Calculated properties

crystal, space group, case, theory, remark, result
Bi2Te2S, P21/m, electrons, r²SCAN with spin–orbit coupling, "The undoped crystal's own electrons and holes change the coefficient by 10 μV/K or more up to 10¹⁹ per cm³ at 300 K, up to 10²⁰ at 600 K and up to 10²⁰ at 900 K, and the second set's often at heavier doping and lower temperature too. Those values hang on the gap, and on giving electrons and holes the same relaxation time. r2SCAN usually makes a gap too narrow. HSE06 gives these bands a gap of 0.18 eV", "max. power factor/τ (Seebeck magnitude ≥ 100 μV/K, T = 300 K) 20 ×10¹⁰ W/(m K² s)"
tetragonal PbTiO3, P4mm, holes, r²SCAN with spin–orbit coupling, -, maximum PF/τ at 300 K 6.8 ×10¹⁰ W/(m K² s); maximum PF/τ at 600 K 19 ×10¹⁰ W/(m K² s); maximum PF/τ at 900 K 34 ×10¹⁰ W/(m K² s)
La3BiO4Se3, Amm2, hole carriers, r²SCAN with spin–orbit coupling, -, "max. power factor/τ (Seebeck magnitude ≥ 100 μV/K, T = 300 K) 25 ×10¹⁰ W/(m K² s)"
rock-salt lanthanum nitride, -, electron transport, HSE06 with spin–orbit coupling, -, maximum PF/τ at 300 K 9.2 ×10¹⁰ W/(m K² s); maximum PF/τ at 600 K 25 ×10¹⁰ W/(m K² s); maximum PF/τ at 900 K 45 ×10¹⁰ W/(m K² s)
CuSnSeF, P4/nmm, electrons, HSE06 with spin–orbit coupling, -, maximum PF/τ at 300 K 13 ×10¹⁰ W/(m K² s); maximum PF/τ at 600 K 45 ×10¹⁰ W/(m K² s); maximum PF/τ at 900 K 84 ×10¹⁰ W/(m K² s)
TiP-type HfAs, P63/mmc, electron transport, r²SCAN with spin–orbit coupling, "The undoped crystal's own electrons and holes change the coefficient by 10 μV/K or more up to 10²¹ per cm³ at 300 K, up to 10²¹ at 600 K and up to 10²¹ at 900 K, and the second set's often at heavier doping and lower temperature too. Those values hang on the overlap, and on giving electrons and holes the same relaxation time. r2SCAN can close a real gap. HSE06 gives these bands no gap", maximum PF/τ at 300 K 5.7 ×10¹⁰ W/(m K² s); maximum PF/τ at 600 K 17 ×10¹⁰ W/(m K² s); maximum PF/τ at 900 K 24 ×10¹⁰ W/(m K² s)
PrBi2O4I, P4/mmm, hole carriers, r²SCAN with spin–orbit coupling, -, maximum PF/τ at 300 K 17 ×10¹⁰ W/(m K² s); maximum PF/τ at 600 K 33 ×10¹⁰ W/(m K² s); maximum PF/τ at 900 K 48 ×10¹⁰ W/(m K² s)
K3Ag3As2, R-3m, hole carriers, r²SCAN with spin–orbit coupling, -, "max. power factor/τ (Seebeck magnitude ≥ 100 μV/K, T = 300 K) 5.9 ×10¹⁰ W/(m K² s)"
spinel ZnSc2O4, -, hole carriers, r²SCAN with spin–orbit coupling, -, maximum PF/τ at 300 K 23 ×10¹⁰ W/(m K² s); maximum PF/τ at 600 K 52 ×10¹⁰ W/(m K² s); maximum PF/τ at 900 K 68 ×10¹⁰ W/(m K² s)
Zn2Ti3O8, C2/m, electron transport, r²SCAN with spin–orbit coupling, -, maximum PF/τ at 300 K 6.3 ×10¹⁰ W/(m K² s); maximum PF/τ at 600 K 18 ×10¹⁰ W/(m K² s); maximum PF/τ at 900 K 29 ×10¹⁰ W/(m K² s)
Li2CdSiO4, Pmn21, hole carriers, r²SCAN with spin–orbit coupling, -, maximum PF/τ at 300 K 24 ×10¹⁰ W/(m K² s); maximum PF/τ at 600 K 36 ×10¹⁰ W/(m K² s); maximum PF/τ at 900 K 36 ×10¹⁰ W/(m K² s)
HoHO, F-43m, holes, HSE06, -, maximum PF/τ at 300 K 64 ×10¹⁰ W/(m K² s); maximum PF/τ at 600 K 130 ×10¹⁰ W/(m K² s); maximum PF/τ at 900 K 160 ×10¹⁰ W/(m K² s)
Sr3(BO3)2 (strontium orthoborate), R-3c, hole carriers, HSE06 with spin–orbit coupling, -, maximum PF/τ at 300 K 16 ×10¹⁰ W/(m K² s); maximum PF/τ at 600 K 25 ×10¹⁰ W/(m K² s); maximum PF/τ at 900 K 26 ×10¹⁰ W/(m K² s)
C8H6CdClN3O3S, P21, holes, r²SCAN with spin–orbit coupling, -, maximum PF/τ at 300 K 5.6 ×10¹⁰ W/(m K² s); maximum PF/τ at 600 K 5.9 ×10¹⁰ W/(m K² s); maximum PF/τ at 900 K 5.5 ×10¹⁰ W/(m K² s)
CaLa2Te4, I-42d, hole carriers, r²SCAN with spin–orbit coupling, -, "max. power factor/τ (Seebeck magnitude ≥ 100 μV/K, T = 300 K) 4.8 ×10¹⁰ W/(m K² s)"
BaSrMgBi2, Cmc21, electrons, r²SCAN with spin–orbit coupling, "The undoped crystal's own electrons and holes change the coefficient by 10 μV/K or more up to 10¹⁹ per cm³ at 600 K and up to 10¹⁹ at 900 K, and the second set's often at heavier doping and lower temperature too. Those values hang on the gap, and on giving electrons and holes the same relaxation time. r2SCAN usually makes a gap too narrow. HSE06 gives these bands a gap of 0.32 eV", maximum PF/τ at 300 K 3.4 ×10¹⁰ W/(m K² s); maximum PF/τ at 600 K 10 ×10¹⁰ W/(m K² s); maximum PF/τ at 900 K 19 ×10¹⁰ W/(m K² s)